First-principles data

Compound; System; Method; Remark; Length of the hop over the barrier [Å]; Largest net move of an atom of the glass in the hop over the barrier [Å]; Barrier of that single hop from its shallower side (at coarser settings) [eV]; Barrier of that single hop from its deeper side (at coarser settings) [eV]
Hf2Si2O5N2 glass; one H2O molecule, at one cell's bottleneck, in a ring of 2 Hf, 4 Si, 1 N and 5 O atoms, centred 1.72 Å from the nearest atom of the undisturbed glass, closest contact H to O 1.38 Å; r2SCAN+rVV10; "a learned potential made the glass; for the intact gas, which may also react with the glass"; 3.4; 0.6; 0.41; 1.83
La2Si2O7 glass; one Ar atom, at one cell's bottleneck, in a ring of 3 La, 2 Si and 5 O atoms, centred 1.73 Å from the nearest atom of the undisturbed glass, closest contact Ar to La 2.68 Å; r2SCAN+rVV10; "a learned potential made the glass; bonds of the glass change; one of the path's saddles is unconfirmed, so the barrier may be too low"; 2.2; 1.1; 0.35; 0.36